Computed values

With PET-OMat-S (machine-learned potential), we obtain for Co3 Sn4 (space group R-3m) a formation energy of 0.0 eV per atom.
With HSE06, we obtain for a neutral Cl vacancy in Cl2 H8 Mn1 N4 (space group C2/m) (45-atom cell) a calculated widest gap near the Fermi level of 2.859 eV, a calculated gap between filled and empty levels of 0.939 eV, a net spin moment of the cell of 14 μB and a largest spin moment on one atom of 4.509 μB.
With HSE06, we obtain for 3R-YCuO2 a calculated widest gap near the Fermi level of 3.916 eV and a calculated gap between filled and empty levels of 3.916 eV. Experiment gives YCuO2 (phase not stated) an optical gap of 3.5 eV.
With PBEsol, we obtain for a Sn-on-Ga substitution in Ga1 Mn2 Rh1 (space group F-43m) (1 in 8) (remark: not the ground state; doubtful) a density of states within about 0.4 eV of the Fermi level of 1.140 states/eV per atom and a net spin moment of the cell of 50.22 μB.
Calculations on the Hf1 Ir8(110) surface (space group I4/mmm) (11.6 Å film) with LDA yield a work function of 5.2 eV.
With HSE06, we obtain for the Br3 Cs1 K2(010) surface (space group Immm) (10.3 Å film) an electron affinity of 1.2 eV.
Calculations on Rh5 Ru7 (space group P-6m2) with r2SCAN yield a formation energy of 0.0 eV per atom.
With PBEsol, we obtain for a (110) thin film of Al2 Fe1 Mn1 (about 8 Å thick, with Ru for the outermost Fe) a density of states within about 0.2 eV of the Fermi level of 0.700 states/eV per atom, a spin polarisation near the Fermi level of -38.65 % and a largest spin moment on one atom of 2.951 μB.
Calculations on the (110) surface of YTi2Co3 (space group P4/mmm) (8.4 Å film) with BEEF-vdW (remark: doubtful: it includes the strain energy of another functional's geometry) yield a surface energy of 1.5 J/m².
Calculations on Au1 In1 Se3 Sn1 (space group Cmcm) with GAM yield a hole mass (harmonic mean over directions) of 0.390 m_e.
Calculations on the fluorite-type NiSi2(311) surface (4.9 Å film) with r²SCAN+rVV10 yield a density of states within about 0.2 eV of the Fermi level of 0.404 states/eV per atom.
Calculations on InSnBr3 (space group R3c) with HSE06 yield a calculated widest gap near the Fermi level of 2.099 eV and a calculated gap between filled and empty levels of 2.099 eV.
Calculations on the Al1 La3 O1(100) surface (space group Cmcm) (7.6 Å film) with r2SCAN yield a work function of 2.2 eV.
With PBEsol, we obtain for a neutral Sc vacancy (next to 7 Al, 1 In and 6 Sc) in Al5 In1 Sc6 (space group Immm) (24-atom cell, from the pure elements) a formation energy of 1.2 eV.
Calculations on ZrTiO4 (space group Pmc21) with LDA yield a median energy of the optical transitions of 6.574 eV.
With BEEF-vdW, we obtain for the Mn1 Ti1 V2(100) surface (space group Immm) (7.3 Å film) a density of states within about 0.2 eV of the Fermi level of 0.971 states/eV per atom, a spin polarisation near the Fermi level of 12.35 % and a largest spin moment on one atom of 3.169 μB.
With r2SCAN, we obtain for Ga substituting for Sn in CaLa2CSn (space group P2/m) (1 in 6) a lattice constant a of 5.046 Å, a lattice constant b of 5.189 Å, a lattice constant c of 5.202 Å, a mean distance from the doped site to its 12 nearest neighbours of 3.617 Å and a change in volume per atom of -0.625 %.
With HISS, we obtain for the Bi1 Mn1 O4(110) surface (space group I41/amd) (5.1 Å film) a largest spin moment on one atom of 1.649 μB.
With HISS, we obtain for BaSrSbCl (space group R3m) an elastic Debye temperature of 123.4 K.
With OFR2, we obtain for an Ag-on-Pt substitution in Pt1 Y2 (space group Pnma) (1 in 8) (remark: doubtful: it includes the strain energy of another functional's geometry) a substitution energy of 2.3 eV.
Calculations on the Cu1 In6 Sb2(10-10) surface (space group P-62m) (13.6 Å film) with r2SCAN yield a calculated band gap of 0.0 eV.
Calculations on a Ga-on-Ge substitution (site 3 of 3) in Co7 Ge3 Ni1 Si1 (space group Pm) (1 in 6) with r2SCAN (remark: doubtful: it includes the strain energy of another functional's geometry) yield a substitution energy of 0.0 eV.
With r2SCAN, we obtain for a Mo-on-Zr substitution (site 2 of 4) in C1 N2 Zr3 (space group P-6m2) (5.56% Mo) a lattice constant a of 3.203 Å, a lattice constant c of 16.59 Å, a mean distance from the doped site to its 6 nearest neighbours of 2.256 Å and a change in volume per atom of -1.129 %.
With vdW-DF-cx, we obtain for a (110) film of Sr4Ca3 (about 10 Å thick ({110} on the underlying cubic axes), with Y for the outermost Ca) a calculated band gap of 0.0 eV.